Computed values

PBEsol ΔSCF on r2SCAN+rVV10 geometries predicts that a Co atom (bonded to 4 C and Co, and to Ru and Al of the surface) of intact adsorbed dicobalt hexacarbonyl tert-butylacetylene on clean RuAl(110) (1.00 nm⁻² coverage) (remark: not checked against measurements; partly dissociated, with a bond stretched by over 18%; at best metastable, as a reacted form is lower; less sure for a transition metal in a compound) has a core-level Co 2p3/2 binding-energy shift (relative to Co bonded to 5 C and Co in gaseous CCTBA, after adding the adsorbate-free surface's work function) of -3.32 eV.
RPBE ΔSCF on r2SCAN+rVV10 geometries gives a surface Co atom (bonded to H and 9 Co; level with the adsorbate-free surface's top heavy atom; one of 4 alike) beside the adsorbed product of the step SiH3* → SiH2* + H* (earlier: SiH4 dissociates at its bond to H) on uncovered (0001) face of cobalt (1.19 nm⁻² coverage) (remark: its lab check passed, but had no case like this; the product may have lower forms; about the mean of a spin-split line) a Co 2p3/2 binding energy shift relative to the substrate peak of -0.13 eV.